Simulation summary

| Formula | Space group | Case | Functional | Result |
|---|---|---|---|---|
| Zr3Nb2C5 | I4/mmm, tetragonal | - | GGA-PBE | near-Fermi-level density of states (DOS, window half-width ≈ 0.2 eV) 0.300 states/eV per atom |
| Cd2MnZnTe4 | Cm, monoclinic | +3% [100] uniaxial strain | r2SCAN0 | theoretical VBM–CBM gap 2.5 eV |